Computed values

PBEsol gives rhombohedral Bi<sub>2</sub>FeAlO<sub>6</sub> (space group R3) (under +2.25% shear between [0001] and [11-20]) a net magnetic moment of 0.50 μB/atom.
r²SCAN gives orthorhombic Ag<sub>2</sub>MnAlF<sub>7</sub> (space group Ima2) a net magnetic moment of 0.00 μB/atom.